Q: What does r²SCAN+U shifted to the HSE06 gap give for AgCo(SeO4)2 (C2/m)?
A: The RI at 589 nm (close to the ab-plane normal) is 1.35, the index of refraction along b at a wavelength of 589 nm is 1.86 and the principal refractive index at 589 nm (5° from a) is 2.26.

Q: What does r²SCAN shifted to the HSE06 gap give for KNa2Tl3F6 (#12)?
A: The refractive index at 589 nm at 32° to the c axis is 1.78, the principal refractive index at 589 nm (48° from a) is 1.96 and the index of refraction along b at a wavelength of 589 nm is 1.96.

Task: estimate the r²SCAN+U+rVV10 shifted to the HSE06 gap result for CdMn5Br12 (#12).
Answer: refractive index at 589 nm normal to the ab plane 1.97, na(589 nm) 2.02 and index of refraction along b at a wavelength of 589 nm 2.02

Q: What does r²SCAN+rVV10 shifted to the HSE06 gap give for K3SbSeS3 (R3c)?
A: The refractive index at 589 nm (E ⊥ c) is 2.12 and the nc(589 nm) is 2.21.

Q: What does r²SCAN shifted to the HSE06 gap give for KLiTiO3 (#63)?
A: The na(589 nm) is 1.82, the index of refraction along b at a wavelength of 589 nm is 1.92 and the nc(589 nm) is 1.91.

Task: estimate the r²SCAN+rVV10 shifted to the HSE06 gap result for C7H12N4O3S (P21).
Answer: index of refraction along b at a wavelength of 589 nm 1.68, refractive index n for 589 nm light polarised nearly normal to the b–c plane 1.77 and refractive index at 589 nm at 4° to the c axis 1.92

Q: What does r²SCAN+rVV10 shifted to the HSE06 gap give for Pd(NO3)2·2H2O (#14)?
A: The principal refractive index at 589 nm (27° from a) is 1.63, the index of refraction along b at a wavelength of 589 nm is 1.82 and the refractive index at 589 nm at 34° to the c axis is 1.87.

Q: What does r²SCAN+rVV10 shifted to the HSE06 gap give for RbIrHCl6 (#6)?
A: The index of refraction along b at a wavelength of 589 nm is 2.16, the refractive index at 589 nm at 55° to the c axis is 2.23 and the principal refractive index at 589 nm (33° from a) is 1.81.

Q: What does r²SCAN shifted to the HSE06 gap give for KGaSi (#187)?
A: The refractive index at 589 nm (E ⊥ c) is 3.29 and the nc(589 nm) is 2.46.

Q: What does r²SCAN shifted to the HSE06 gap give for Mg2Ti3O8 (#12)?
A: The refractive index n for 589 nm light polarised nearly normal to the b–c plane is 2.07, the index of refraction along b at a wavelength of 589 nm is 2.22 and the refractive index at 589 nm at 7° to the c axis is 2.22.

Task: estimate the r²SCAN+U+rVV10 shifted to the HSE06 gap result for CoI2·2H2O (#2).
Answer: index of refraction at 589 nm along a principal axis tilted 24° from b 1.86, refractive index at 589 nm at 49° to the c axis 2.03 and principal refractive index at 589 nm (19° from a) 2.04

Q: What does r²SCAN shifted to the HSE06 gap with spin–orbit coupling give for TlH5P2O8 (#15)?
A: The principal refractive index at 589 nm (40° from a) is 1.61, the index of refraction along b at a wavelength of 589 nm is 1.64 and the refractive index at 589 nm at 28° to the c axis is 1.65.

Q: What does r²SCAN shifted to the HSE06 gap give for zinc arsenide (#137)?
A: The refractive index at 589 nm (E ⊥ c) is 4.69 and the nc(589 nm) is 4.78.

Q: What does r²SCAN shifted to the HSE06 gap give for NaMgAsO4 (#62)?
A: The na(589 nm) is 1.66, the index of refraction along b at a wavelength of 589 nm is 1.65 and the nc(589 nm) is 1.70.

Task: estimate the r²SCAN+rVV10 shifted to the HSE06 gap result for C13H11FO4 (#2).
Answer: refractive index at 589 nm at 50° to the c axis 1.55, refractive index at 589 nm at 43° to the c axis 1.80 and index of refraction at 589 nm along a principal axis tilted 34° from b 2.09

Task: estimate the r²SCAN shifted to the HSE06 gap result for NZP-type CdZr4(PO4)6.
Answer: refractive index at 589 nm (E ⊥ c) 1.69 and nc(589 nm) 1.70

Task: estimate the r²SCAN shifted to the HSE06 gap result for CuAl2Cr3S8 (R3m).
Answer: refractive index at 589 nm (E ⊥ c) 3.11 and nc(589 nm) 3.18

Task: estimate the r²SCAN shifted to the HSE06 gap result for Na2BePH (P21/m).
Answer: n(589 nm) for E ⊥ bc 2.32, nc(589 nm) 2.70 and index of refraction along b at a wavelength of 589 nm 2.91

Task: estimate the r²SCAN+rVV10 shifted to the HSE06 gap result for K4AuBrCl2 (#10).
Answer: RI at 589 nm (close to the ab-plane normal) 1.80, principal refractive index at 589 nm (8° from a) 1.80 and index of refraction along b at a wavelength of 589 nm 1.84

Task: estimate the r²SCAN+U+rVV10 shifted to the HSE06 gap result for KCrVCl6 (#163).
Answer: refractive index at 589 nm (E ⊥ c) 2.96 and nc(589 nm) 1.77

Q: What does r²SCAN+U shifted to the HSE06 gap give for Mn(PO4)F (#14)?
A: The nc(589 nm) is 2.17, the index of refraction along b at a wavelength of 589 nm is 2.22 and the n(589 nm) for E ⊥ bc is 2.30.

Task: estimate the r²SCAN+rVV10 shifted to the HSE06 gap result for LaCmCl6 (P-6).
Answer: refractive index at 589 nm (E ⊥ c) 1.91 and nc(589 nm) 1.95

Task: estimate the r²SCAN shifted to the HSE06 gap result for Cu2CdGeSe2S2 (C2).
Answer: refractive index at 589 nm at 8° to the c axis 3.13, index of refraction along b at a wavelength of 589 nm 3.15 and refractive index n for 589 nm light polarised nearly normal to the b–c plane 3.30

Q: What does r²SCAN+U shifted to the HSE06 gap give for SrCoF4 (Ama2)?
A: The na(589 nm) is 1.51, the index of refraction along b at a wavelength of 589 nm is 1.50 and the nc(589 nm) is 1.52.
When SrCoF4 (phase not stated) is measured, the refractive index is 1.477 (at 589 nm, least principal value).

Q: What does r²SCAN+U+rVV10 shifted to the HSE06 gap give for FeTeCl7 (#1)?
A: The index of refraction at 589 nm along a principal axis tilted 40° from b is 2.04, the refractive index at 589 nm at 37° to the c axis is 2.07 and the principal refractive index at 589 nm (32° from a) is 2.09.

Q: What does r²SCAN shifted to the HSE06 gap give for calcium metatantalate (#12)?
A: The index of refraction along b at a wavelength of 589 nm is 1.90, the refractive index at 589 nm at 8° to the c axis is 1.91 and the refractive index n for 589 nm light polarised nearly normal to the b–c plane is 2.05.

Q: What does r²SCAN shifted to the HSE06 gap give for La2Pr2O4Se3 (#38)?
A: The na(589 nm) is 4.25, the index of refraction along b at a wavelength of 589 nm is 2.39 and the nc(589 nm) is 2.31.

Q: What does r²SCAN+rVV10 shifted to the HSE06 gap give for NaCa2AcS4 (P2/m)?
A: The principal refractive index at 589 nm (35° from a) is 2.23, the index of refraction along b at a wavelength of 589 nm is 2.25 and the refractive index at 589 nm at 16° to the c axis is 2.28.

Q: What does r²SCAN+U shifted to the HSE06 gap give for Mn5(SO3)2(SO4)(OH)4·2H2O (P21/m)?
A: The refractive index at 589 nm at 34° to the c axis is 1.68, the principal refractive index at 589 nm (45° from a) is 1.69 and the index of refraction along b at a wavelength of 589 nm is 1.70.

Q: What does r²SCAN+rVV10 shifted to the HSE06 gap give for C8H6Br4 (P-1)?
A: The principal refractive index at 589 nm (19° from a) is 1.72, the index of refraction at 589 nm along a principal axis tilted 32° from b is 1.95 and the refractive index at 589 nm at 27° to the c axis is 2.10.

Q: What does r²SCAN shifted to the HSE06 gap give for SrNb(PO4)2 (C2/m)?
A: The refractive index at 589 nm at 24° to the c axis is 1.74, the index of refraction at 589 nm for light polarized almost perpendicular to the ac-plane is 1.77 and the principal refractive index at 589 nm (28° from a) is 1.81.

Task: estimate the r²SCAN+rVV10 shifted to the HSE06 gap result for CsTl2VSe4 (#121).
Answer: refractive index at 589 nm (E ⊥ c) 3.32 and nc(589 nm) 2.68